At the r2SCAN level, WC-type VN in P-6m2 shows a density of 6.36 g/cm³, an energy above competing phases of -188 meV/atom, a cohesive energy of 6.09 eV/atom and a states at Fermi level of 0.10 per eV per atom. In the lab, VN (NaCl type, Fm-3m) shows a density of 6.102 g/cm³ (X-ray density) and a cohesive energy of 6.34 eV per atom.

According to r2SCAN, orthorhombic LiSi₃P₃ in Pbam has a density of 2.23 g/cm³, an energy above competing phases of 44 meV/atom and a cohesive energy of 3.96 eV/atom.

At the PBEsol level, cubic CrNi₂₇Si₂₆ in Pm-3m shows a density of 6.60 g/cm³, an energy above competing phases of 202 meV/atom and a states at Fermi level of 0.30 per eV per atom.

At the r2SCAN+rVV10 level, sphalerite-type CdTe shows a density of 5.75 g/cm³, an energy above competing phases of -287 meV/atom and a cohesive energy of 2.43 eV/atom. As measured, it has a density of 5.85 g/cm³ (polycrystal, hot-pressed) and a cohesive energy of 99 kcal/mol.

At the r2SCAN level, tetragonal HfNi₂Al₅ in I4/mmm shows a density of 6.28 g/cm³, an energy above competing phases of 14 meV/atom, a cohesive energy of 4.79 eV/atom and a states at Fermi level of 0.28 per eV per atom.

At the r2SCAN+rVV10 level, tetragonal Hg₂Cd₂ZnTe₅ in I-4m2 shows a density of 6.61 g/cm³, an energy above competing phases of 11 meV/atom and a cohesive energy of 2.18 eV/atom.

According to r2SCAN, triclinic HfZr₃O₈ in P-1 has a density of 6.84 g/cm³, an energy above competing phases of 0 meV/atom and a cohesive energy of 7.60 eV/atom.

At the r2SCAN+rVV10 level, trigonal SnSb₂Te₃ in P-3m1 shows a density of 6.47 g/cm³, an energy above competing phases of 23 meV/atom, a cohesive energy of 2.91 eV/atom and a states at Fermi level of 0.50 per eV per atom.

According to r2SCAN+rVV10, stannite CuZn₂InSe₄ has a density of 5.56 g/cm³, an energy above competing phases of 5 meV/atom and a cohesive energy of 3.28 eV/atom.

At the r2SCAN+rVV10 level, tetragonal InClF₂ in P4₂/mnm shows a density of 4.53 g/cm³, an energy above competing phases of 10 meV/atom and a cohesive energy of 3.80 eV/atom.

At the r2SCAN level, BaSr3Ti4O12 in I4mm shows a density of 5.34 g/cm³, an energy above competing phases of 5 meV/atom and a cohesive energy of 6.45 eV/atom.

At the r2SCAN level, orthorhombic LaGeSb in Cmcm shows a density of 6.74 g/cm³, an energy above competing phases of 94 meV/atom, a cohesive energy of 4.38 eV/atom and a states at Fermi level of 0.29 per eV per atom.

According to r2SCAN+rVV10, rhombohedral Ba₂Mg₇ in R-3m has a density of 2.68 g/cm³, an energy above competing phases of 16 meV/atom, a cohesive energy of 1.98 eV/atom and a states at Fermi level of 0.68 per eV per atom.

According to r2SCAN, cubic antiperovskite Li₃OCl has a density of 2.10 g/cm³, an energy above competing phases of 25 meV/atom and a cohesive energy of 3.77 eV/atom.

At the r2SCAN+rVV10 level, orthorhombic As₂Se₅ in Fdd2 shows a density of 4.22 g/cm³, an energy above competing phases of 56 meV/atom and a cohesive energy of 2.85 eV/atom. When As2Se5 (amorphous, glass) is measured, the density is 4.53 g/cm³.

According to r2SCAN+rVV10, trigonal Hg₄Se₃S in P3₂21 has a density of 8.68 g/cm³, an energy above competing phases of 6 meV/atom and a cohesive energy of 2.01 eV/atom.

At the r2SCAN+rVV10 level, tetragonal CuHg₂InSe₄ in I-42m shows a density of 7.01 g/cm³, an energy above competing phases of 11 meV/atom and a cohesive energy of 2.77 eV/atom.

According to r2SCAN, tetragonal ScNi₂Sb₂ in P4/nmm has a density of 7.20 g/cm³, an energy above competing phases of 283 meV/atom, a cohesive energy of 4.07 eV/atom and a states at Fermi level of 0.48 per eV per atom.

At the r2SCAN level, monoclinic NbV₅C₃ in C2/m shows a density of 6.10 g/cm³, an energy above competing phases of 106 meV/atom, a cohesive energy of 6.32 eV/atom and a states at Fermi level of 0.65 per eV per atom.

According to r2SCAN+D4, trigonal GeAs₄Te₇ in P-3m1 has a density of 6.26 g/cm³ and an energy above competing phases of 27 meV/atom.

At the r2SCAN level, Sr9Sn3O2 in P-3m1 shows a density of 4.57 g/cm³, an energy above competing phases of 49 meV/atom and a cohesive energy of 3.58 eV/atom.

According to r2SCAN, orthorhombic Mo₃Mn₃B₈ in Pmm2 has a density of 7.00 g/cm³, an energy above competing phases of 98 meV/atom, a cohesive energy of 5.81 eV/atom and a states at Fermi level of 0.39 per eV per atom.

According to r2SCAN, tetragonal Nb₂W₃ in I4/mmm has a density of 14.74 g/cm³, an energy above competing phases of 9 meV/atom, a cohesive energy of 7.40 eV/atom and a states at Fermi level of 0.47 per eV per atom.

At the r2SCAN level, tetragonal TaPd in P4/nmm shows a density of 14.56 g/cm³, an energy above competing phases of -10 meV/atom, a cohesive energy of 6.40 eV/atom and a states at Fermi level of 0.48 per eV per atom.